DFT results

## MgAgF4 (space group P21/c), (001) surface, 5.4 Å film
r2SCAN+SOC results
remark: doubtful: it includes the strain energy of another functional's geometry
surface energy σ: 0.56 J/m2

## RbAgS3 (space group C2/c), (001) surface, 3.5 Å film
r2SCAN+SOC results
remark: doubtful: it includes the strain energy of another functional's geometry
surface energy σ: 0.15 J/m2

## LaNiCuGa (space group R3m), (11-20) surface, 10.5 Å film
MS-B86bl results
remark: doubtful: it includes the strain energy of another functional's geometry
surface energy σ: 1.24 J/m2

## rhombohedral Mn2Fe2Co intermetallic (space group R-3m), (10-11) facet, film thickness 8.4 Å
DFT (PBEsol) results
remark: doubtful
surface energy σ: 3.23 J/m2